DFT results

formula & space group & case & functional & result \\
\hline
Zn2ZrGe2 & Cmcm & (001) surface, 7.6 Å film & HSE06 & density of states within about 0.2 eV of the Fermi level 0.329 states/eV per atom \\
Ag1 Al1 Cu2 & No. 99 & - & LDA & density of states within about 0.2 eV of the Fermi level 0.272 states/eV per atom; mean Fermi velocity 10.59 10⁵ m/s \\